r2SCAN+SOC gives a neutral Ca-on-Sr antisite in SrCaZn2As3 (P-1) (28-atom cell, from the pure elements) (remark: doubtful: it includes the strain energy of another functional's geometry) a defect formation energy of 0.21 eV.

HSE06 hybrid DFT gives the (110) surface of TiRuPtAl (P4mm) (11.1 Å film) a density of states within about 0.2 eV of the Fermi level of 0.300 states/eV per atom.

DFT (PBEsol) predicts that monoclinic Ba3 Ga3 Mn3 Pd1 Pt2 (Cm) has a net moment of 0.80 μB/atom.

SevenNet-0 (machine-learned potential) gives a titanium substitutional on scandium (Ti$_{\mathrm{Sc}}$) in trigonal Ba3 O9 Sc2 Zr1 (P$\bar{3}$m1) (sublattice concentration 1/4) a substitution energy of -1.68 eV.

LAK predicts that the (010) orthorhombic Ge2 Si1 Sn1 surface (Pmc2$_{1}$) (14.2 Å slab, dangling bonds saturated with H) (remark: doubtful: it includes the strain energy of another functional's geometry) has a surface energy relative to the bulk and H2 molecules of 0.322 J/m².

HSE06 hybrid DFT gives tetragonal Hf3 Ni1 Ru2 (P4/mmm) a density of states within about 0.2 eV of the Fermi level of 0.550 states/eV per atom.

DFT (PBEsol) gives the (100) surface of ReCr2O6 (P42/mnm) (4.5 Å film) a largest spin moment on one atom of 2.173 μB.

DFT (PBEsol) predicts that a gallium substitutional on arsenic (Ga$_{\mathrm{As}}$) in cubic As1 Ni2 (Fm$\bar{3}$m) (25% Ga substitution) has a density of states within about 0.4 eV of the Fermi level of 0.703 states/eV per atom.